DFT results

| formula | space group | system | method | result | experimental value |
|---|---|---|---|---|---|
| antifluorite magnesium germanide | - | constrained to the Mg2Si lattice | AM05 | lowest optical phonon at the zone centre (negative if imaginary) 230.5 cm⁻¹ | - |
| hexagonal RhPtCu6 | P-6m2 | - | WC | density of states within about 0.2 eV of the Fermi level 0.603 states/eV per atom | - |
| orthorhombic BaH2 (barium hydride) | Pnma | +2.4% axial strain in the [100] direction | CHGNet 0.3.0+D3(BJ) (machine-learned potential) | energy relative to the unstrained cell 0.963 meV/atom; uniaxial stress, positive in tension 0.489 GPa | - |
| tetragonal TiVMnFe | P4mm | at p = 10 GPa | LAK | mean Fermi velocity 4.582 10⁵ m/s | - |
| t-tellurium | - | +0.75% axial strain in the [1-100] direction | PBEsol | lattice constant a 4.341 Å; lattice constant c 5.942 Å; density 6.585 g/cm³; mean distance to the nearest neighbour 2.907 Å; shortest distance from Te to its first shell of neighbours 2.907 Å; longest distance from Te to its first shell of neighbours 2.909 Å | unstrained Te (A8, P3121): density 6.23 g/cm³ (X-ray); unstrained Te (hexagonal, P3121): a = 4.457, c = 5.927 Å |
| hexagonal ordered Si0.5Ge0.5 | P6_3/mmc | - | r²SCAN | volume 17.8 Å³/atom | - |
| Bi2Fe2Ga2O9 | Pbam | - | r²SCAN | largest spin moment on one atom 4.140 μB | - |
| triclinic PdPtSe4O10 | P-1 | - | rVV10 | mean electron mass 2.15 m_e | - |